At the hybrid DFT (HSE06) level, Li on Ga's site in zinc-blende GaAs (space group F-43m) (charge -2) (remark: from a small supercell, whose images affect the defect strongly) shows a diagonal element of the isotropic on-site force-constant matrix of Li of 4.8 eV/Å².
At the DD-r²SCAN level, a Cr-on-Ga substitution (Cr_Ga) in monoclinic Ga2O3 (on the Ga site with 6 O neighbours at a mean 2.00 Å, net spin 1 μB at charge +2 and 2 μB at charge +1, in a metastable form at charge +2) (remark: may be a broken-symmetry spin state; the carrier changes its orbital on the way; the host also self-traps holes; such barriers missed their lab check, and real ones can be far lower) shows a nonradiative hole capture barrier in the Marcus approximation, charge state +1 before capture of 0.06 eV.
According to transition-state theory on r²SCAN+rVV10, MoCl5 adsorbed on a full inhibitor layer of trimethoxy(propyl)silane (bound by Si(nPr)(OMe)3 → SiC6H15O3* + ½ H2; 1.9 per nm²) on bare Ru(0001) slab (1.57 nm² cell) (remark: not checked against measurements; the inhibitors move aside, over an unknown barrier; with estimated vibrations) has an Arrhenius activation energy Ea,des for desorption of the intact molecule, T = 400 °C of 4.51 eV, a base-10 logarithm of the Arrhenius A factor for non-dissociative desorption in s⁻¹ at 400 °C of 18.6, a common logarithm of k_des in s⁻¹ for the molecularly adsorbed species leaving intact at 250 °C of -24.9, a common logarithm of k_des in s⁻¹ for the molecularly adsorbed species leaving intact at 400 °C of -15.2 and a common logarithm of k_des in s⁻¹ for the molecularly adsorbed species leaving intact at 550 °C of -9.0.
At the LAK on r²SCAN geometries level, a Zn atom (bonded to 5 O; 2.87 Å from the defect) at interstitial H (charge -1; as H on metal; nearest metals In at 1.8 Å, Ga at 2.7 Å, Zn at 2.9 Å, Ga at 2.9 Å and In at 2.9 Å) in amorphous InGaZnO4 (cooled at 3 K/ps) (remark: such values missed their lab check; a learned potential made the glass; usually not the lowest form at this charge; includes a lasting rearrangement of the glass; the sign means little, as η is near 1) shows a QCC C_Q for Zn-67 of -18.2 MHz.
At the ωB97M-V//ωB97X-D3(BJ) level, the gas-phase dissociative ionization e⁻ + AlMe2Et → AlMe2 + C2H5⁺ + 2 e⁻ (remark: not checked against measurements) shows a 0 K thermochemical threshold energy of 11.36 eV.
According to hybrid DFT (HSE06), Mn interstitial migration in wurtzite AlN (path: the lowest for long-range travel within one plane, charge +2) (remark: the supercell may bias an open shell's anisotropy; not checked against measurements) has a biaxial strain sensitivity of the activation energy for migration, (001) plane, tension positive of 92 meV/%, a lowest (signed) strain coefficient of the migration energy among orientations, under uniaxial tension along [100] of 32 meV/% and a max. dE_m/dε over orientations (uniaxial stress ∥ [100], tensile ε > 0) of 33 meV/%.
At the rev-vdW-DF2//r²SCAN+rVV10 level, TMCS adsorbed on a bare Cu2O(111) surface (coverage 0.81 per nm², intact) (remark: not checked against measurements; at best metastable, as a reacted form is lower in r2SCAN+rVV10) shows an adsorption energy E_ads (negative = exothermic) of -0.88 eV.
At the HSE06 on r²SCAN geometries level, an O atom (bonded to 3 In at 2.07 to 2.25 Å) in amorphous In-Ga-O with In:Ga = 3:1 (defect-free, quenched sample 4) (remark: such values missed their lab check; a learned potential made the glass) shows a ¹⁷O C_Q of -3.41 MHz.
According to r²SCAN + one-dimensional multiphonon theory with HSE06 coupling, Rh at an interstitial site (Rh_i) in 4H-SiC (net spin 1 μB at charge 0 and 0 μB at charge -1) (remark: the carrier changes its orbital on the way; from an extrapolated curve; other routes probably dominate; depends on where the coupling is taken; such values missed their lab check badly, and real capture can be far faster) has a hole capture cross section by direct multiphonon emission at 300 K for the defect in charge state -1 of 1.4e-15 cm².
According to r²SCAN+rVV10, a Cl atom (bonded to Al, and to Rh of the surface) of intact adsorbed AlMe2Cl on bare Rh(111) (coverage 1.01 per nm²) (remark: partly dissociated, with a bond stretched by over 18%; at best metastable, as a reacted form is lower) has a r(Cl-Al) of 2.28 Å, an adsorbate–surface Cl–Rh bond length of 2.44 Å and a height relative to the topmost heavy atom of the surface before adsorption of 2.5 Å.
According to r²SCAN+rVV10, 1,2-ethanedithiol adsorbed on amorphous Al2O3 film surface with an areal OH density of 7.2/nm² (1.11 nm² cell) (remark: one patch of a glass that a learned potential made; the slab has a lower form) has a change in the surface-normal dipole moment per cell on adsorption, positive if its positive end is on the vacuum side of 0.15 e Å, a ΔZPE for adsorption of 0.06 eV and an entropy of adsorption in the harmonic approximation at 250 °C and 1 bar of -189 J/(mol K).
At the ωB97M-V/SMD//B3LYP-D4 level, the transition state in the aqueous cleavage of the Zn-O bond of Zn(OH)(H2O)2-OGa(OH)2(H2O) (a cluster model of an oxide of In, Ga, Zn or Sn, such as IGZO or ITO) by acid hydrolysis with H3O⁺ (3 further explicit waters, etchant at 1 mol/L, hydrolysis; at this point: Zn-O breaks) shows an IAO partial charge of the central Zn of 1.57 e and an IAO-derived partial atomic charge on the O being displaced of -0.88 e.
At the rev-vdW-DF2 level, the surface reaction CH3C(O)CHC(CH2)O(ads) + O(ads) → CH2C(O)CHC(CH2)O(ads) + OH(ads) on Mo(111) shows a breaking C-H bond distance at the TS of 1.44 Å, a forming H-O bond distance at the TS of 1.31 Å, a TS imaginary mode frequency with a frozen slab (absolute value) of 1484 cm^-1, a transition-state net Bader charge of the adsorbate of -2.51 e and a ΔZPE‡ (forward) of -0.14 eV.
According to optB88-vdW//rev-vdW-DF2, the reaction SiC* → C* + Si* on Si-terminated tetragonal MoSi2(112) (remark: the same calculation in rev-vdW-DF2 missed its lab check; the surface itself rearranges) has a barrier height from the adsorbed reactant to the transition state of 1.14 eV.
At the r²SCAN+rVV10 level, CH2F2 on clean W(110) (coverage 0.88 per nm², intact) (remark: this method missed its lab check) shows an adsorption energy E_ads (negative = exothermic) of -0.36 eV.
According to DFT (r2SCAN), an O atom (neighbours Zn at 1.92 Å (which has 4 O), In at 2.15 Å (6 O), In at 2.18 Å (6 O), In at 2.26 Å (6 O)) in amorphous In-Zn oxide (In:Zn = 1:1) (defect-free, quenched sample 4) (remark: not checked against measurements; a learned potential made the glass) has an O 1s BE shift (initial state only) vs. mean O BE of the defect-free film of -0.45 eV.
According to r²SCAN+rVV10, tetragonal (P42/nmc) Hf0.5Zr0.5O2 with Mg on 6.25% of the cation sites and compensating vacancies on 3.12% of the O sites (clamped to the polar phase's (111) plane at +2% biaxial strain, in its own lowest orientation, one quasi-random Hf15Zr15Mg2O62 cell) (remark: the tetragonal cell is distorted, and is tetragonal only on average) has an effective coordination number of O of 3.4 and an average bond length of O of 2.145 Å.
At the r²SCAN+rVV10 level, wurtzite AlN with In on 16.7% of the cation sites, with the dopants filling adjacent basal planes in turn (stress-free, Al40In8N48 cell, uniform polarization reversal through the layered hexagonal structure) shows a transition-state volume per cation of 21.29 Å^3, a ratio of lattice constants c/a at the transition state of 1.281 and a calculated energy gap (at the transition state) of 2.88 eV.
At the rev-vdW-DF2 level, Hf (space group P63/mmc) shows a cohesive energy Ec of 6.48 eV/atom. In the lab, Hf (α, A3, P63/mmc) shows a cohesive energy of 148 kcal/mol (heat of sublimation at 298 K).
At the PBE0-D3(BJ)//ωB97X-D3(BJ) level, the gas-phase DI channel e⁻ + YHCl2 → 2e⁻ + YHCl⁺ + Cl (remark: not checked against measurements) shows a 0 K thermochemical threshold energy of 11.68 eV.
According to r²SCAN+rVV10, Ru/Cu(111) (single adatom, 1.5% biaxial compression) has a shortest interatomic distance to Cu at the equilibrium adsorption site (lowest in energy) of 2.44 Å, a height above the topmost atom of the clean surface at the most stable adsorption site of 1.90 Å, a Bader charge at the most stable site of 0.12 e, an adatom local spin magnetic moment, magnitude, by Hirshfeld analysis at the energetically most favourable site of 2.61 μ_B and a relative energy of the hcp site with respect to the fcc site of 0.010 eV.
According to harmonic transition-state theory on optB88-vdW//rev-vdW-DF2, cyclo[CH(SiH2)CHCHCHCH]* → cyclo[CH(SiH)CHCHCHCH]* + H* on Ru/Si-terminated CsCl-type RuSi(110) (remark: the same calculation in rev-vdW-DF2 missed its lab check on barriers) has a log10 of the forward rate constant in s⁻¹ at 200 °C of 8.4, a log10 of the forward rate constant in s⁻¹ at 300 °C of 9.3, a log10 of the forward rate constant in s⁻¹ at 400 °C of 10.0 and a log10 of the reverse reaction rate per site in s⁻¹ at unit coverages and 300 °C of 10.2.
According to RPBE, a single Ru adatom on the Co(0001) surface alloy with 25 at.% Sb in the outermost layer (remark: the adatom is metastable, as it's lower once it enters or rearranges the surface; the added element's arrangement is assumed) has an energy change when the adatom swaps with a surface atom of -1.643 eV.
At the RPBE + defect scattering theory level, Cl at an interstitial site (Cl_i) in Zr4Al3 (space group P6/mmm) (remark: not checked against measurements; a host atom left its site as it relaxed) shows an orientationally averaged specific residual resistivity (dilute limit) of 30.7 μΩ cm per at.%.